According to DFT-r2SCAN, an O atom (bonded to 2 In and 2 Ga; 3.54 Å from the defect) at interstitial H (charge +1; as a hydroxyl; nearest metals Zn at 2.4 Å, Zn at 2.5 Å, In at 2.5 Å, Ga at 2.7 Å and In at 2.7 Å) in amorphous indium gallium zinc oxide with an atomic ratio of In:Ga:Zn = 2:1:3 (remark: such values missed their lab check; a learned potential made the glass; includes a lasting rearrangement of the glass) has a ¹⁷O quadrupolar coupling constant C_Q of 2.89 MHz and an asymmetry ηQ of the quadrupole coupling tensor of 0.56. At the HSE06 on r²SCAN geometries level, an O atom (neighbours In at 2.14 Å (which has 5 O), In at 2.14 Å (6 O), In at 2.16 Å (6 O); 2.52 Å from the defect) at interstitial H (charge -1; as H on metal; nearest metals Zn at 1.6 Å, In at 2.2 Å, Zn at 2.4 Å, In at 3.1 Å and Zn at 3.1 Å) in amorphous In-Zn oxide (In:Zn = 1:2) (remark: such values missed their lab check; a learned potential made the glass; usually not the lowest form at this charge; the sign means little, as η is near 1) shows a ¹⁷O quadrupolar coupling constant C_Q of -6.35 MHz and an asymmetry ηQ of the quadrupole coupling tensor of 0.99. At the DFT-r2SCAN level, an O atom (bonded to 2 Ga and 2 Zn at 1.85 to 2.23 Å) in a-GaZnO (Ga:Zn = 2:1) (pristine, quenched model 3) (remark: such values missed their lab check; a learned potential made the glass) shows a ¹⁷O quadrupolar coupling constant C_Q of -3.97 MHz and an asymmetry ηQ of the quadrupole coupling tensor of 0.40. At the HSE06 on r²SCAN geometries level, an O atom (bonded to 3 In at 2.06 to 2.12 Å) (the higher in coupling of 2 such) in amorphous indium gallium zinc oxide with an atomic ratio of In:Ga:Zn = 10:1:1 (pristine, quenched model 6) (remark: such values missed their lab check; a learned potential made the glass) shows a ¹⁷O quadrupolar coupling constant C_Q of 5.06 MHz. According to DFT-r2SCAN, an O atom (neighbours In at 2.04 Å (which has 5 O), In at 2.06 Å (6 O), In at 2.10 Å (5 O); 2.69 Å from the defect) at an O vacancy (charge 0; the missing O was bonded to 3 In and 1 Ga; nearest metals In at 1.7 Å, Ga at 1.8 Å, In at 2.2 Å, In at 2.6 Å and Ga at 3.0 Å) in a-InGaO (In:Ga = 1:1) (remark: such values missed their lab check; a learned potential made the glass) has a ¹⁷O quadrupolar coupling constant C_Q of 4.28 MHz and an asymmetry ηQ of the quadrupole coupling tensor of 0.37. According to LAK on r²SCAN geometries, an O atom (bonded to 1 In and 3 Zn; 3.08 Å from the defect) at interstitial H (charge -1; as H on metal; nearest metals Zn at 1.6 Å, In at 2.0 Å, In at 3.3 Å, In at 3.3 Å and Zn at 3.4 Å) in amorphous indium gallium zinc oxide with an atomic ratio of In:Ga:Zn = 5:1:6 (remark: such values missed their lab check; a learned potential made the glass; usually not the lowest form at this charge; the sign means little, as η is near 1) has a ¹⁷O quadrupolar coupling constant C_Q of -2.42 MHz. According to DFT-r2SCAN, an O atom (bonded to 3 Ga at 1.83 to 2.10 Å) in amorphous Ga2O3 (pristine, quenched model 5) (remark: such values missed their lab check; a learned potential made the glass) has a ¹⁷O quadrupolar coupling constant C_Q of 2.68 MHz and an asymmetry ηQ of the quadrupole coupling tensor of 0.23. At the HSE06 on r²SCAN geometries level, an O atom (bonded to 3 In and 1 Zn; 2.59 Å from the defect) at an O vacancy holding one H (charge +1; as H on metal; the missing O was bonded to 2 In and 1 Zn; nearest metals Zn at 1.9 Å, In at 2.2 Å, In at 2.6 Å, Zn at 2.7 Å and In at 3.3 Å) in amorphous In-Zn oxide (In:Zn = 5:1) (remark: such values missed their lab check; a learned potential made the glass; includes a lasting rearrangement of the glass; the sign means little, as η is near 1) shows a ¹⁷O quadrupolar coupling constant C_Q of -0.72 MHz. At the LAK on r²SCAN geometries level, an O atom (of a hydroxyl; neighbours Zn at 2.00 Å (which has 4 O), Zn at 2.06 Å (4 O), Zn at 2.11 Å (4 O); H at 0.987 Å; 0.99 Å from the defect) at interstitial H (charge +1; as a hydroxyl; nearest metals Zn at 2.4 Å, Zn at 2.4 Å, Zn at 2.7 Å, In at 2.8 Å and Ga at 2.9 Å) in amorphous InGaZnO4 of low density (5.24 g/cm³) (remark: such values missed their lab check; a learned potential made the glass; includes a lasting rearrangement of the glass) shows a ¹⁷O quadrupolar coupling constant C_Q of -5.11 MHz and an asymmetry ηQ of the quadrupole coupling tensor of 0.40. According to HSE06 on r²SCAN geometries, an O atom (bonded to 1 In and 2 Ga; 2.58 Å from the defect) at an O vacancy with one H 2.3 Å away (charge -1; as H on metal; the missing O was bonded to 1 In and 3 Ga; the metals nearest to the vacant site are Ga at 1.6 Å, Ga at 1.7 Å, Ga at 2.3 Å, In at 2.7 Å and Ga at 3.3 Å) in a-InGaO (In:Ga = 1:2) (remark: such values missed their lab check; a learned potential made the glass; metals trap two of the electrons, and in HSE06 such forms are almost never as stable as charge +1) has a ¹⁷O quadrupolar coupling constant C_Q of 4.95 MHz. According to DFT-r2SCAN, an O atom (neighbours Ga at 1.80 Å (which has 4 O), Ga at 1.89 Å (5 O), Zn at 1.99 Å (5 O); 2.7 Å from the defect) at interstitial H (charge -1; as H on metal; nearest metals Ga at 1.6 Å, Ga at 2.5 Å, Zn at 2.7 Å, Ga at 2.8 Å and Zn at 3.0 Å) in a-GaZnO (Ga:Zn = 1:1) (remark: such values missed their lab check; a learned potential made the glass; usually not the lowest form at this charge; includes a lasting rearrangement of the glass) has a ¹⁷O quadrupolar coupling constant C_Q of 4.09 MHz and an asymmetry ηQ of the quadrupole coupling tensor of 0.72. At the DFT-r2SCAN level, an O atom (neighbours Ga at 1.86 Å (which has 4 O), Ga at 1.89 Å (4 O), Zn at 1.99 Å (4 O); 2.47 Å from the defect) at an O vacancy (charge +2; the missing O was bonded to 2 Ga and 1 Zn; nearest metals Zn at 2.1 Å, Ga at 2.4 Å, Ga at 2.6 Å, Ga at 2.9 Å and Ga at 3.2 Å) in a-GaZnO (Ga:Zn = 5:1) (remark: such values missed their lab check; a learned potential made the glass) shows a ¹⁷O quadrupolar coupling constant C_Q of 5.40 MHz and an asymmetry ηQ of the quadrupole coupling tensor of 0.47. According to DFT-r2SCAN, an O atom (bonded to 1 Ga and 3 Zn; 2.76 Å from the defect) at interstitial H (charge +1; as a hydroxyl; nearest metals Ga at 2.4 Å, Zn at 2.5 Å, Zn at 2.6 Å, Zn at 2.8 Å and Ga at 2.9 Å) in a-GaZnO (Ga:Zn = 1:2) (remark: such values missed their lab check; a learned potential made the glass; includes a lasting rearrangement of the glass) has a ¹⁷O quadrupolar coupling constant C_Q of -3.19 MHz and an asymmetry ηQ of the quadrupole coupling tensor of 0.17. According to LAK on r²SCAN geometries, an O atom (bonded to 1 In and 2 Ga; 3.90 Å from the defect) at an O vacancy (charge +2; the missing O was bonded to 2 In, 1 Ga and 1 Zn; nearest metals In at 2.3 Å, In at 2.3 Å, Ga at 2.3 Å, Zn at 2.4 Å and Ga at 3.6 Å) in amorphous indium gallium zinc oxide with an atomic ratio of In:Ga:Zn = 3:2:1 (remark: such values missed their lab check; a learned potential made the glass; includes a lasting rearrangement of the glass) has a ¹⁷O quadrupolar coupling constant C_Q of 4.30 MHz. According to LAK on r²SCAN geometries, an O atom (bonded to 1 In, 2 Ga and 1 Zn; 3.36 Å from the defect) at interstitial H (charge -1; as H on metal; nearest metals Ga at 1.8 Å, In at 1.9 Å, Ga at 2.8 Å, Ga at 3.0 Å and Zn at 3.2 Å) in amorphous indium gallium zinc oxide with an atomic ratio of In:Ga:Zn = 1:4:1 (remark: such values missed their lab check; a learned potential made the glass; usually not the lowest form at this charge) has a ¹⁷O quadrupolar coupling constant C_Q of -3.27 MHz. According to DFT-r2SCAN, an O atom (bonded to 1 In, 2 Ga and 1 Zn; 2.97 Å from the defect) at an O vacancy holding two H (charge 0; as two H on metals; the missing O was bonded to 1 In, 1 Ga and 1 Zn; nearest metals Ga at 1.7 Å, Zn at 2.1 Å, In at 2.2 Å, Zn at 3.4 Å and Ga at 3.5 Å) in amorphous In-Ga-Zn oxide (In:Ga:Zn = 2:1:2) (remark: such values missed their lab check; a learned potential made the glass) has a ¹⁷O quadrupolar coupling constant C_Q of -2.44 MHz and an asymmetry ηQ of the quadrupole coupling tensor of 0.70. At the DFT-r2SCAN level, an O atom (bonded to 2 In and 2 Zn; 3.47 Å from the defect) at an O vacancy (charge 0; the missing O was bonded to 2 In and 2 Zn; nearest metals Zn at 1.8 Å, In at 1.9 Å, Zn at 2.1 Å, In at 2.4 Å and Ga at 3.4 Å) in amorphous In-Ga-Zn oxide (In:Ga:Zn = 4:2:3) (remark: such values missed their lab check; a learned potential made the glass) shows a ¹⁷O quadrupolar coupling constant C_Q of 2.59 MHz and an asymmetry ηQ of the quadrupole coupling tensor of 0.68. According to LAK on r²SCAN geometries, an O atom (bonded to 3 Ga; 1.54 Å from the defect) at an O vacancy (charge +2; the missing O was bonded to 2 Ga; nearest metals Ga at 1.6 Å, Ga at 2.7 Å, Zn at 2.8 Å, Ga at 3.1 Å and In at 3.5 Å) in amorphous indium gallium zinc oxide with an atomic ratio of In:Ga:Zn = 1:3:2 (remark: such values missed their lab check; a learned potential made the glass; includes a lasting rearrangement of the glass) has a ¹⁷O quadrupolar coupling constant C_Q of 5.29 MHz. At the DFT-r2SCAN level, an O atom (bonded to 2 In and 2 Zn; 2.93 Å from the defect) at an O vacancy holding one H (charge +1; as H on metal; the missing O was bonded to 4 Zn; nearest metals Zn at 1.9 Å, Zn at 2.0 Å, Zn at 2.0 Å, Zn at 2.6 Å and In at 3.0 Å) in amorphous In-Zn oxide (In:Zn = 1:5) (remark: such values missed their lab check; a learned potential made the glass; the sign means little, as η is near 1) shows a ¹⁷O quadrupolar coupling constant C_Q of 2.71 MHz and an asymmetry ηQ of the quadrupole coupling tensor of 0.92. According to DFT-r2SCAN, an O atom (bonded to 3 In and 1 Zn at 2.04 to 2.27 Å) in amorphous indium gallium zinc oxide with an atomic ratio of In:Ga:Zn = 5:1:3 (pristine, quenched model 6) (remark: such values missed their lab check; a learned potential made the glass) has a ¹⁷O quadrupolar coupling constant C_Q of 1.78 MHz and an asymmetry ηQ of the quadrupole coupling tensor of 0.24. At the HSE06 on r²SCAN geometries level, an O atom (bonded to 3 In; 1.93 Å from the defect) at interstitial H (charge -1; as a hydroxyl; nearest metals Zn at 2.4 Å, Zn at 2.5 Å, In at 2.7 Å, In at 2.8 Å and In at 3.0 Å) in amorphous In-Zn oxide (In:Zn = 2:1) (remark: such values missed their lab check; a learned potential made the glass; metals trap two of the electrons, and in HSE06 such forms are almost never as stable as charge +1; includes a lasting rearrangement of the glass) shows a ¹⁷O quadrupolar coupling constant C_Q of 3.60 MHz. At the LAK on r²SCAN geometries level, an O atom (bonded to 4 Zn; 3.73 Å from the defect) at an O vacancy with one H 3.6 Å away (charge -1; as H on metal; the missing O was bonded to 1 In and 3 Zn; the metals nearest to the vacant site are In at 2.0 Å, Zn at 2.1 Å, In at 2.4 Å, In at 2.6 Å and Zn at 3.1 Å) in amorphous In-Zn oxide (In:Zn = 1:1) (remark: such values missed their lab check; a learned potential made the glass; it may ionize in a larger cell; metals trap two of the electrons, and in HSE06 such forms are almost never as stable as charge +1) shows a ¹⁷O quadrupolar coupling constant C_Q of 2.51 MHz. At the HSE06 on r²SCAN geometries level, an O atom (bonded to 2 In and 2 Ga at 1.93 to 2.39 Å) in amorphous indium gallium zinc oxide with an atomic ratio of In:Ga:Zn = 2:3:1 (pristine, quenched model 3) (remark: such values missed their lab check; a learned potential made the glass) shows a ¹⁷O quadrupolar coupling constant C_Q of 2.25 MHz. According to DFT-r2SCAN, an O atom (bonded to 3 In and 1 Ga; 3.88 Å from the defect) at an O vacancy holding two H (charge 0; as two H on metals; the missing O was bonded to 4 In; nearest metals In at 2.2 Å, In at 2.2 Å, In at 2.2 Å, In at 2.4 Å and In at 3.7 Å) in amorphous In-Ga oxide (In:Ga = 3:1) (remark: such values missed their lab check; a learned potential made the glass; the sign means little, as η is near 1) has a ¹⁷O quadrupolar coupling constant C_Q of -3.29 MHz and an asymmetry ηQ of the quadrupole coupling tensor of 0.93. According to DFT-r2SCAN, an O atom (bonded to 1 In and 2 Ga; to 2 In and 1 Ga without the defect; 2.70 Å from the defect) at interstitial H (charge -1; as H on metal; nearest metals In at 1.8 Å, Ga at 2.5 Å, Ga at 2.7 Å, Ga at 2.9 Å and Ga at 3.0 Å) in a-InGaO (In:Ga = 1:5) (remark: such values missed their lab check; a learned potential made the glass; usually not the lowest form at this charge) has a ¹⁷O quadrupolar coupling constant C_Q of 3.47 MHz and an asymmetry ηQ of the quadrupole coupling tensor of 0.51. At the DFT-r2SCAN level, an O atom (bonded to 1 Ga and 3 Zn; 3.20 Å from the defect) at an O vacancy (charge +2; the missing O was bonded to 4 Zn; nearest metals Zn at 2.1 Å, Zn at 2.4 Å, Zn at 2.5 Å, Zn at 2.5 Å and Zn at 3.0 Å) in a-GaZnO (Ga:Zn = 1:5) (remark: such values missed their lab check; a learned potential made the glass) shows a ¹⁷O quadrupolar coupling constant C_Q of 3.32 MHz and an asymmetry ηQ of the quadrupole coupling tensor of 0.60. According to DFT-r2SCAN, an O atom (bonded to 4 In at 2.11 to 2.27 Å) in amorphous In2O3 (defect-free, quenched sample 7) (remark: such values missed their lab check; a learned potential made the glass; the sign means little, as η is near 1) has a ¹⁷O quadrupolar coupling constant C_Q of 2.44 MHz and an asymmetry ηQ of the quadrupole coupling tensor of 0.93. According to HSE06 on r²SCAN geometries, an O atom (bonded to 1 In and 2 Zn; 2.97 Å from the defect) at interstitial H (charge -1; as H on metal; nearest metals Zn at 1.6 Å, Zn at 1.7 Å, Zn at 2.8 Å, Zn at 3.1 Å and Zn at 3.2 Å) in a-InZnO (In:Zn = 1:3) (remark: such values missed their lab check; a learned potential made the glass; usually not the lowest form at this charge; includes a lasting rearrangement of the glass) has a ¹⁷O quadrupolar coupling constant C_Q of 4.19 MHz. According to DFT-r2SCAN, an O atom (bonded to 3 In; to 3 In and 1 Zn without the defect; 3.51 Å from the defect) at an O vacancy holding one H (charge +1; as H on metal; the missing O was bonded to 2 Ga and 1 Zn; nearest metals Ga at 1.7 Å, Zn at 2.2 Å, Ga at 2.9 Å, Ga at 3.0 Å and Zn at 3.3 Å) in amorphous In-Ga-Zn oxide (In:Ga:Zn = 1:2:1) (remark: such values missed their lab check; a learned potential made the glass; includes a lasting rearrangement of the glass) has a ¹⁷O quadrupolar coupling constant C_Q of 4.06 MHz and an asymmetry ηQ of the quadrupole coupling tensor of 0.37. At the LAK on r²SCAN geometries level, an O atom (bonded to 3 In and 1 Zn; 3.55 Å from the defect) at an O vacancy with one H 3.7 Å away (charge -1; as H on metal; the missing O was bonded to 2 Ga and 1 Zn; the metals nearest to the vacant site are Zn at 1.4 Å, In at 1.9 Å, Zn at 2.3 Å, Ga at 3.0 Å and Zn at 3.3 Å) in amorphous indium gallium zinc oxide with an atomic ratio of In:Ga:Zn = 1:1:2 (remark: such values missed their lab check; a learned potential made the glass; metals trap two of the electrons, and in HSE06 such forms are almost never as stable as charge +1) shows a ¹⁷O quadrupolar coupling constant C_Q of 1.45 MHz. According to HSE06 on r²SCAN geometries, an O atom (bonded to 3 In; 3.81 Å from the defect) at two interstitial H from a split H2 (charge 0; as one H on metal and a hydroxyl; the metals nearest to either H are In at 1.8 Å, Ga at 2.6 Å, In at 2.7 Å, In at 2.7 Å and In at 2.8 Å) in a-InGaO (In:Ga = 2:1) (remark: such values missed their lab check; a learned potential made the glass) has a ¹⁷O quadrupolar coupling constant C_Q of 5.44 MHz.